Simulation summary

In2AlSb2As (P3m1), (11-20) surface, 6.6 Å film / HSE03 / electron affinity: 4.5 eV
HfTiSe4, sheet / HSE06 hybrid DFT / electron affinity: 5.1 eV
zinc-blende CdS (F-43m), (110) surface, 10.3 Å film / DFT (PBE) / electron affinity: 4.3 eV [experimental value: CdS (P63mc): electron affinity = 4.5 eV]
MoO3-II (P21/m), sheet, 1 layer / WC / electron affinity: 6.8 eV [experimental value: MoO3 (Pnma): electron affinity = 6.4 eV]
InSbSe3 (R3m), free-standing 2D crystal, N = 2 layers / MS2 (remark: doubtful) / electron affinity: 4.4 eV
InI (Cmcm), free-standing 2D crystal, 1-layer-thick film / DFT-LDA / electron affinity: 3.0 eV
MgSn5O6 (Cm), free-standing 2D crystal, N = 2 layers / PBE+D3(BJ) (remark: doubtful) / electron affinity: 3.2 eV
SnSiC2 (11-20) surface (R3m), 8.4-Å-thick slab / DFT (PBE) / electron affinity: 4.7 eV
wurtzite ZnSe (P63mc), (10-10) surface, 7.0 Å film / DFT (PBEsol) / electron affinity: 4.0 eV [experimental value: ZnSe (F-43m): electron affinity = 4.09 eV (300 K)]
GaAlN2 (11-20) surface (P3m1), 9.5-Å-thick slab / DFT (PBEsol) / electron affinity: 3.7 eV
In2GaAs3 (100) surface (I-4m2), 8.3-Å-thick slab / LAK / electron affinity: 3.8 eV
Ge5Si2C (11-20) surface (P3m1), 7.5-Å-thick slab / DFT (PBEsol) / electron affinity: 4.5 eV
Sn4GeS3Te2 (010) surface (R3m), 4.2-Å-thick slab / DFT (PBEsol) / electron affinity: 3.7 eV
Zn2GeO4 (I-42d), (110) surface, 12.6 Å film / PBE+D3(BJ) / electron affinity: 5.4 eV
ZrGeO4 (010) surface (Cmmm), 6.7-Å-thick slab / DFT (PBE) / electron affinity: 5.6 eV
wurtzite GaAs (P63mc), (11-20) surface, 4.0 Å film / HSE06@PBE / electron affinity: 3.5 eV [experimental value: GaAs (F-43m): electron affinity = 4.07 eV (300 K)]